Simulation summary

When interstitial oxygen near the SiO2-on-Si0.75Ge0.25(110) interface, Si0.75Ge0.25 strained to Si (0.3 Å into the amorphous SiO2 from interface 1, bonded to 2 Si at charge 0) is calculated with TASK (remark: one site in one model; shallow levels aren't counted; the defect moves or rebonds away from this site), the sole stable charge state within the Si0.75Ge0.25 band gap is 0.00 e.